Simulation summary

Mo(110) (clean) vs. a-SiO$_{2}$ (4.1 OH nm⁻²), initial uptake of MoCl5 after the inhibitor imidazole (100 Pa; a layer with a one-molecule gap in each cell wherever it stays), precursor at 10 Pa
functional: transition-state theory on optB88-vdW//r2SCAN+rVV10 (no better than guessing on published processes)
remark: r2SCAN+rVV10 missed its lab check on sticking probabilities; first steps on ideal surfaces, not a film's selectivity; one patch of a glass that a learned potential made; the slab has a lower form; this approach missed its lab check on selectivity; uptake on Mo(110) may be too high; uptake on SiO2 may be too low
log10(R_Mo(110)/R_SiO$_{2}$) for uptake at 250 °C: 0.0
log10(R_Mo(110)/R_SiO$_{2}$) for uptake at 400 °C: 0.4
log10(R_Mo(110)/R_SiO$_{2}$) for uptake at 550 °C: 1.0